Computed values

At the r2SCAN + spin-orbit coupling level, NaAuThTe3 in Cmcm shows a spin splitting of the valence band of 0.00 meV, a valence-band spin-splitting coefficient α of 0.00 eV Å, a CB spin splitting of 0.00 meV and a k-linear conduction-band spin-splitting coefficient of 0.00 eV Å.

According to r2SCAN + spin-orbit coupling, ClN3Sr in P21/m, #11 has a spin splitting of the valence band of 0.00 meV, a valence-band spin-splitting coefficient α of 0.00 eV Å, a CB spin splitting of 0.00 meV and a k-linear conduction-band spin-splitting coefficient of 0.00 eV Å.

At the r2SCAN + spin-orbit coupling level, C20H14Br2O2 in P-1, #2 shows a spin splitting of the valence band of 0.00 meV, a valence-band spin-splitting coefficient α of 0.00 eV Å, a CB spin splitting of 0.00 meV and a k-linear conduction-band spin-splitting coefficient of 0.00 eV Å.

According to r2SCAN + spin-orbit coupling, Ga2O6SrTi in C2/c, #15 has a spin splitting of the valence band of 0.00 meV, a valence-band spin-splitting coefficient α of 0.00 eV Å, a CB spin splitting of 0.00 meV and a k-linear conduction-band spin-splitting coefficient of 0.00 eV Å.

According to r2SCAN + spin-orbit coupling, KLi2BO3 in Pnma has a spin splitting of the valence band of 0.00 meV, a valence-band spin-splitting coefficient α of 0.00 eV Å, a CB spin splitting of 0.00 meV and a k-linear conduction-band spin-splitting coefficient of 0.00 eV Å.

According to r2SCAN + spin-orbit coupling, LiTl2AgS4 in I-4 has a spin splitting of the valence band of 0.00 meV, a valence-band spin-splitting coefficient α of 0.14 eV Å and a CB spin splitting of 0.00 meV.

At the r2SCAN + spin-orbit coupling level, GeI6PbRb2 in Fm-3m, #225 shows a spin splitting of the valence band of 0.00 meV, a valence-band spin-splitting coefficient α of 0.00 eV Å, a CB split-off energy of 0.96 eV, a CB spin splitting of 0.00 meV and a k-linear conduction-band spin-splitting coefficient of 0.00 eV Å.

At the r2SCAN + spin-orbit coupling level, Mg2CdZn2Te5 in I-4m2 shows a spin splitting of the valence band of 0.00 meV, a CB spin splitting of 0.00 meV and a k-linear conduction-band spin-splitting coefficient of 0.09 eV Å.